Calculated properties

* amorphous mixed oxide of indium, gallium and zinc in the atomic proportions 5:1:6, nearest metal to an H on metal at interstitial H (charge -1): HSE06 ΔSCF on r2SCAN geometries (remark: not checked against measurements; a learned potential made the glass; some sites include a lasting rearrangement of the glass; most sites probably have a lower form) intersite spread in the chemical shift of the In 3d photoelectron binding energy (1σ, restricted to the 9 sites where that atom is In) 0.23 eV, intersite spread in the chemical shift of the Zn 2p photoelectron binding energy (1σ, restricted to the 18 sites where that atom is Zn) 0.25 eV